Simulation summary

bare NiSi(010), in the setting Pnma, whose b is the shortest axis, surface Ni atom (bonded to 5 Si, and to Al of the adsorbate; 0.2 Å below the adsorbate-free surface's top heavy atom) beside intact adsorbed AlMe2(OiPr), coverage 0.44 per nm² by RPBE ΔSCF on r2SCAN+rVV10 geometries (remark: its lab check passed, but had no case like this; the thin slab distorts; the surface is metastable, as it has a lower form; at best metastable, as a reacted form is lower) => core-level Ni 2p3/2 binding-energy shift (relative to the substrate's own line) -0.26 eV